First-principles data

- Ba2PdSn6 [P-3m1, trigonal]: r2SCAN volume 29.2 Å^3/atom
- BaCuCrTe3 [P21/m, monoclinic]: SevenNet-0 (machine-learned potential) ΔEf -0.75 eV per atom
- Hf2Zr2MoC5 [R3m, rhombohedral]: MS-B86bl DOS within ~0.4 eV of EF 0.226 states/eV per atom
- TiTaO4, (010) surface slab, approximately 11 Å thick, indexed in the unit cell of the ordered structure: HSE06 net magnetization 0.17 μB/atom